Formula, Space group, System, Method, Remark, Result
anatase TiO₂, -, complex of a H interstitial and Ti-site Al (Hᵢ–Al_Ti), HSE06 hybrid DFT, -, net spin moment (charge +1) 1 μB; net spin moment (charge 0) 0 μB
molybdenite (MoS₂), "P6₃/mmc, no. 194", complex of S-site C and S-site C (C_S–C_S), HSE06 hybrid DFT, -, net spin moment (charge 0) 0 μB; net spin moment (charge -1) 1 μB; net spin moment (charge -2) 0 μB
monoclinic Ga₂O₃, -, complex of Ga-site Ti and Ga-site In (Ti_Ga–In_Ga), HSE06 hybrid DFT, -, net spin moment (charge +1) 0 μB; net spin moment (charge 0) 1 μB
wurtzite AlN, P63mc, C on N's site next to Li on Al's site, HSE06 hybrid DFT, C_N–Li_Al(+2) has rearranged away from the named sites; C_N–Li_Al can rearrange into a lower defect, net spin moment (charge +2) 1 μB
CuAu-type In₀.₅Ga₀.₅As, -, "complex of a H interstitial and As-site C (Hᵢ–C_As), an ordered alloy", HSE06 hybrid DFT, -, net spin moment (charge 0) 0 μB
diamond (C), -, complex of S at a substitutional site and Al at a substitutional site (S_C–Al_C), HSE06 hybrid DFT, -, net spin moment (charge +1) 0 μB; net spin moment (charge 0) 1 μB; net spin moment (charge -1) 0 μB
ordered Hf₀.₅Zr₀.₅O₂, "Pc, no. 7", "complex of Hf-site Y and Hf-site Ta (Y_Hf–Ta_Hf), an ordered alloy", HSE06 hybrid DFT, some electrons of Ta_Hf–Y_Hf(-5) may be the host's own; Ta_Hf–Y_Hf(-5) may not be converged, net spin moment (charge -5) 1 μB
cubic ZnTe, -, Zn-site Al (Al_Zn), HSE06 hybrid DFT, -, net spin moment (charge +1) 0 μB
monoclinic ZrO2, P21/c, Si on Zr's site next to Y on Zr's site, HSE06 hybrid DFT, the host may rearrange around Si_Zr–Y_Zr(+1), net spin moment (charge +1) 2 μB
InGaZnO₄, "P2/m, no. 10", "complex of a Zn-on-Ga antisite defect and In-site Sn (Zn_Ga–Sn_In), an ordered alloy", HSE06 hybrid DFT, -, net spin moment (charge +1) 1 μB; net spin moment (charge 0) 0 μB
monoclinic HfO2, P21/c, Ca on Hf's site next to Y on Hf's site, HSE06 hybrid DFT, the host may rearrange around Ca_Hf–Y_Hf(-1), net spin moment (charge -1) 0 μB
wurtzite GaN, -, complex of N-site S and Ga-site Cd (S_N–Cd_Ga), HSE06 hybrid DFT, -, net spin moment (charge +1) 1 μB; net spin moment (charge 0) 0 μB
α-Al2O3, R-3c, F on O's site next to Ge on Al's site, HSE06 hybrid DFT, some electrons of F_O–Ge_Al(-3) may be the host's own, net spin moment (charge -3) 1 μB
HfSiO4, I41/amd, P on Si's site next to Y on Hf's site, HSE06 hybrid DFT, some electrons of P_Si–Y_Hf(-4) may be the host's own; P_Si–Y_Hf(-4) may not be converged, net spin moment (charge -4) 0 μB
rhombohedral LaAlO3, R-3c, Hf on Al's site next to a vacancy of La, HSE06 hybrid DFT, the host may rearrange around Hf_Al–v_La(+2); a lower state of Hf_Al–v_La(+2) may be missing, net spin moment (charge +2) 2 μB
α-SnO, -, complex of O-site N and Sn-site Ga (N_O–Ga_Sn), HSE06 hybrid DFT, -, net spin moment (charge 0) 0 μB; net spin moment (charge -2) 0 μB